First-principles data

crystal & space group & case & functional & remark & result \\
\hline
φ-AgIn2 & - & bismuth atom occupying a silver lattice site, 1-in-8 replacement & BEEF-vdW & - & average DOS within approximately ±0.4 eV of the Fermi level 0.437 states/eV per atom \\
cubic YB6 (yttrium hexaboride) & Pm-3m & (110)-oriented surface, 14.4 Å thick layer & DFT-PBEsol & - & specific surface energy 2.94 J m-2 \\
A15 Nb3Ir & - & rhenium atom occupying a niobium lattice site, 1-in-24 replacement & DFT (r2SCAN) & - & energy of substitution 0.55 eV \\
cubic Cr2Ru & Fd-3m & - & TASK & - & average DOS within approximately ±0.4 eV of the Fermi level 0.752 states/eV per atom \\
Pb3SnSSe3 & P1 & neutral Pb vacancy (site 3 of 3), 32-atom cell & hybrid DFT (HSE06) & - & average outward breathing displacement of the defect's nearest neighbours 0.105 Å; largest displacement of a host atom 0.407 Å \\
TiCo6P4 & P-6m2 & S substituting for P (6-fold site), 1 in 12 & PET-OMAD-S (machine-learned potential) & - & energy of substitution 0.75 eV \\
trigonal ScZr3Zn8 & P3m1 & neutral zirconium vacancy (next to 1 Sc, 12 Zn and 3 Zr), 36-site supercell & DFT (r2SCAN) & - & average outward breathing displacement of the defect's nearest neighbours -0.016 Å; largest displacement of a host atom 0.349 Å \\
triclinic MgFePO5 & P1 & neutral iron vacancy, 32-site supercell & DFT-PBEsol & - & net magnetic moment of the simulation cell (spin only) 4 μB; largest local spin magnetic moment μ_spin 2.829 μB \\
orthorhombic CaAu2 & Imma & neutral nitrogen in an interstitial position, 24-site supercell & DFT-PBEsol & - & average DOS within approximately ±0.4 eV of the Fermi level 0.301 states/eV per atom \\
(10-10)-oriented hexagonal La3Pd2CuIn3 surface & P-62m & 19.7 Å thick layer & DFT (r2SCAN) & - & workfunction 2.67 eV \\
rhombohedral RaSnF6 & R-3 & - & HISS+SOC & - & calculated lowest direct band-gap energy E_dir 8.679 eV \\
tetragonal VMn2Zn & P4/mmm & neutral antisite vanadium on the zinc sublattice, 32-atom simulation cell, with respect to the elemental phases & WC & doubtful: it includes the strain energy of another functional's geometry & formation enthalpy 0.01 eV \\
Sc4GaN3 & P63/mmc & W substituting for Sc (3-fold site), 12.5% W & WC & - & average DOS within approximately ±0.4 eV of the Fermi level 0.302 states/eV per atom \\
La3Co2In4 & P3 & Zn substituting for In (next to 3 In and 6 La), 1 in 12 & DFT (r2SCAN) & - & cell parameter a 7.940 Å; unit-cell parameter c 3.905 Å; mean distance between the dopant and its 9 nearest neighbours 3.150 Å; relative change in mean atomic volume -0.992 % \\
hexagonal LuAuSi & P-6m2 & germanium atom occupying a silicon lattice site, 1-in-8 replacement & DFT (r2SCAN) & - & energy of substitution 0.05 eV \\
CaZnPH & P63mc & neutral H vacancy, 32-atom cell & r2SCAN+D4 & - & net magnetic moment of the simulation cell (spin only) 1 μB; largest local spin magnetic moment μ_spin 0.102 μB \\
monoclinic Hf2SnSSe5 & Cm & two-dimensional crystal, 1 layer thick & r2SCAN+D3(BJ) & - & E_vac − E_CBM 5.62 eV \\
tetragonal MnPtCu2 & I4/mmm & - & WC & - & average DOS within approximately ±0.4 eV of the Fermi level 0.425 states/eV per atom; degree of spin polarisation around EF -11.06 %; largest local spin magnetic moment μ_spin 3.672 μB \\
(110)-oriented indium antimonide-IV surface & Cmcm & 4.3 Å thick layer & r2SCAN+rVV10 & doubtful: it includes the strain energy of another functional's geometry & specific surface energy 0.57 J m-2 \\
orthorhombic ZrTaNi4Si4 & Cmmm & - & LAK & doubtful: it includes the strain energy of another functional's geometry & enthalpy of mixing ΔH_mix from the I4/mmm end members TaNi2Si2 and ZrNi2Si2 7.879 meV/atom \\
rhombohedral YScAsSe & R3m & neutral arsenic vacancy, 28-site supercell & rVV10 & - & average DOS within approximately ±0.4 eV of the Fermi level 0.544 states/eV per atom \\
trigonal ScMn3Ni8 & P3m1 & zinc atom occupying a nickel lattice site (site 1 of 4), 1-in-24 replacement & MACE-MPA-0 (machine-learned potential) & - & energy of substitution -0.11 eV \\
cubic YbPdCu4 & F-43m & platinum atom occupying a copper lattice site, 1-in-16 replacement & r2SCAN+rVV10 & - & average DOS within approximately ±0.4 eV of the Fermi level 2.349 states/eV per atom \\
Co2Pt3Ni4 & C2/m & (100) surface, 10.4 Å film & DFT (r2SCAN) & - & specific surface energy 2.45 J m-2 \\
hexagonal Pd3B & P6322 & - & DFT (r2SCAN) & - & average DOS within approximately ±0.4 eV of the Fermi level 0.348 states/eV per atom; G_VRH 47.20 GPa; VRH Young's modulus 130.5 GPa; elastic constant C11 248.1 GPa; elastic constant C12 164.9 GPa; elastic constant C13 154.1 GPa \\
tetragonal Cs2CuAuBr6 & I4/mmm & rubidium atom occupying a cesium lattice site, 1-in-8 replacement & hybrid DFT (HSE06) & - & calculated largest Eg near the Fermi energy 2.093 eV; calculated HOMO-LUMO energy gap ΔEHL 1.510 eV \\
BiSbSe2Te & P-1 & Br substituting for Se (next to 2 Bi and 1 Sb), 1 in 12 & MS-PBEl & doubtful: it includes the strain energy of another functional's geometry & energy of substitution 0.13 eV \\
hexagonal SrZn3Ga2 & P6/mmm & neutral antisite zinc on the gallium sublattice, 36-site supercell & optPBE-vdW & - & average DOS within approximately ±0.4 eV of the Fermi level 0.336 states/eV per atom \\
RuPtNi3Al5 & P4mm & - & PET-OMat-S (machine-learned potential) & - & G_VRH 71.93 GPa; VRH Young's modulus 189.0 GPa; elastic constant C11 215.7 GPa; elastic constant C12 141.1 GPa; elastic constant C13 142.8 GPa; elastic constant C33 237.7 GPa \\
3R β-CuCNS & - & tin atom occupying a copper lattice site, 1-in-8 replacement & TM & doubtful: differences from other cells or methods may come from unequal k-meshes, smearings or other settings & largest local spin magnetic moment μ_spin 0.330 μB \\
monoclinic Sc4AsTeSe3 & Cm & - & DFT (r2SCAN) & - & average bond length from Se to its 5 closest atoms 2.777 Å; average bond length from Te to its 5 closest atoms 2.875 Å \\
Sn3Ge4S3Te4 & Cm & - & DFT (r2SCAN) & - & cell parameter a 7.884 Å; cell parameter along the b axis 4.150 Å; unit-cell parameter c 23.80 Å \\